Computed values

DD-PBE0 on HSE06 geometries run on ferroelectric orthorhombic hafnium oxide, Y substituting for Hf complexed with Ti substituting for Hf, charge 0, spin 1/2, about C1 symmetry, nucleus: Hf with 7 O at 2.03 to 2.25 Å, 2.25 Å from the atom with the most spin (remark: hardly checked against measurements for such a metal; a lower, rearranged state exists; the electron may be partly the host's own; the isotropic part lacks core polarization) finished: A_iso(¹⁷⁷Hf) = -9.60 MHz, dipolar ¹⁷⁷Hf hyperfine coupling constant T (A∥ = a_iso + 2T) = 0.26 MHz